Simulation summary

Ca₄Au₃Si [Pmm2] | r2SCAN meta-GGA | bulk elastic modulus 51 GPa
Yb2O2(CN2) [P-3m1] | r2SCAN meta-GGA | bulk elastic modulus 135 GPa
CaZnFe(AsO₄)₂(O₂) [P-1] | r2SCAN+U | bulk elastic modulus 69 GPa
Ir₃Ga₂Al [P4/mmm] | r2SCAN meta-GGA | bulk elastic modulus 248 GPa
delta-WO₃ | r2SCAN meta-GGA | bulk elastic modulus 42 GPa [measured: WO3 (P21/c): bulk modulus = 27 GPa]
Ag2Al2SnS6 [C2/m] | r2SCAN meta-GGA | bulk elastic modulus 36 GPa
SrAlSi [P-6m2] | r2SCAN meta-GGA | bulk elastic modulus 56 GPa
wurtzite GeSi [P6₃mc] | r2SCAN meta-GGA | bulk elastic modulus 84 GPa